DFT results

| compound | space group | system | method | remark | log10 diffusivity (m²/s, T = 100 °C) | log10 diffusivity (m²/s, T = 400 °C) | log10 diffusivity (m²/s, T = 800 °C) | apparent activation energy of the diffusion coefficient at 400 °C [eV] | log10 of the diffusion pre-exponential factor D0 (m²/s) at 400 °C |
|---|---|---|---|---|---|---|---|---|---|
| tantalum(III) nitride | P-62m | F_i diffusion, on the way F takes a site of N and pushes that atom out, in the fastest direction, nearly isotropic | PBEsol + harmonic transition-state theory on rescaled r²SCAN geometries and vibrations | not checked against measurements; a lower path may have been missed | -65.1 | -38.6 | -26.3 | 4.41 | -5.6 |